crystal; space group; system; functional; remark; change in cell volume [%]
BaAl2SnO6; R32; at p = 4.5 GPa; DFT-PBE; -; -2.994
Sn3S2Se4; R3; at 0.5 GPa; PBE+D3(BJ); -; -1.637
In2GaAlS6; R3; at p = 2 GPa; DFT-PBE; -; -2.503
SrZrFe4; F-43m; at p = 4 GPa; DFT-PBE; doubtful; -3.946
2H-SnS2; P-3m1; at 3 GPa; PBE+D3(BJ); -; -7.344
HfZr3N4; P-3m1; at p = 8 GPa; DFT-PBEsol; -; -2.762
PbSnAs2; R3m; at p = 1 GPa; PBE+D3(BJ); -; -3.622
NbReS4; P-6m2; at 1 GPa; rev-vdW-DF2; -; -1.960
beta-quartz SiO2; -; at p = 6 GPa; DFT-PBE; -; -4.259
GaAlAsSb; R3m; at p = 1 GPa; DFT-PBE; -; -1.719
MgCdTe2; P3m1; at p = 4 GPa; DFT-PBEsol; -; -8.197
Ti2MoN3; P-3m1; at p = 4.5 GPa; DFT-PBEsol; -; -1.345
hexagonal LaCl3; P63/m; at p = 8 GPa; DFT-r2SCAN; -; -14.99
Ga2TeS; P4/mmm; at p = 4 GPa; DFT-PBEsol; -; -5.225
Ba2BiNbO6; P4/mmm; at p = 6 GPa; DFT-PBE; -; -4.465
Sr2NbTiO6; P4/mmm; at 4 GPa; DFT-PBEsol; -; -2.042
RuNiSi4; R-3m; at p = 6 GPa; DFT-PBEsol; -; -3.311
PbGeCSi; P3m1; at 6 GPa; rev-vdW-DF2; -; -8.366
Ag2PbGeO4; P-3m1; at p = 6 GPa; DFT (LDA); -; -5.674
MgSnN2; P3m1; at p = 5 GPa; DFT-PBEsol; -; -3.688
InGaS2; P-6m2; at p = 1 GPa; PBE+D3(BJ); -; -2.985
CrAl3O6; R3; at p = 1.5 GPa; DFT-PBE; -; -0.658
GaAl2Sb3; P3m1; at p = 4 GPa; DFT-PBEsol; -; -6.272
BaSnZr2O6; P4/mmm; at p = 4 GPa; DFT-PBEsol; -; -2.262
GeC; P63/mmc; at p = 2 GPa; r2SCAN+D3(BJ); -; -5.731
2H-CuAlO2; -; at p = 5 GPa; DFT-PBEsol; -; -2.691
CuPt-ordered InGaP2; R3m; at p = 1 GPa; DFT-PBEsol; -; -1.309
Pb2CGe; P3m1; at 1 GPa; rev-vdW-DF2; -; -2.033
tetragonal ZrAl3; -; at p = 5 GPa; DFT-r2SCAN; -; -4.085
In6GaSbAs6; R3m; at 0.5 GPa; DFT-r2SCAN; -; -0.865
trigonal Se; P3221; at p = 1.5 GPa; PBE+D3(BJ); -; -5.114
rutile RuO2; -; at p = 9 GPa; DFT-PBEsol; -; -2.976